Calculated properties

C on O's site near the interface of amorphous Al2O3 on amorphous In3GaZn2O8, 2.3 Å into the amorphous In3GaZn2O8 from interface 1
functional: HISS
remark: one site in one model; the glass itself may hold the carrier; a nearby site is lower; a lower state of another sort isn't counted; includes a wider rearrangement of the stack; an unsure charge correction; the same calculation in HSE06 missed its lab check
trap energy E_T − E_V for the +6/+4 transition, with respect to the a-In3GaZn2O8 valence band: 3.16 eV

N on O's site near the interface of amorphous HfO2 on amorphous In3GaZn2O8, 2.6 Å into the amorphous In3GaZn2O8 from interface 1, at a site bonded to 3 In + 1 Zn
functional: r2SCAN
remark: one site in one model; one charge is only metastable; the glass itself may hold the carrier; includes a wider rearrangement of the stack; not converged with the cell's size; its depth differs with its charge; the same calculation in HSE06 missed its lab check
trap energy E_T − E_V for the +3/+2 transition, with respect to the a-In3GaZn2O8 valence band: 1.24 eV